Computed values

LDA gives MoW3S4O4 in Pm, #6 a mixing energy relative to W3MoS8 and W3MoO8 in the Pmm2 structure of 42.98 meV/atom. r²SCAN gives MoW3S7O in Pm, #6 (remark: doubtful: it includes the strain energy of another functional's geometry) a mixing energy relative to W3MoS8 and W3MoO8 in the Pmm2 structure of 39.44 meV/atom.